DFT results

Q: What does DFT-r2SCAN give for IrRhRuTa (Pmmm, #47) (on the lattice of TaRuIrCo)?
A: The intrinsic resistivity at 300 K is 8 μΩ cm.